Computed values

Rb₂Au₂SeTe (010) surface [Amm2, No. 38], film thickness 7.0 Å by HSEsol (remark: doubtful: it includes the strain energy of another functional's geometry) → surface energy 0.15 J/m²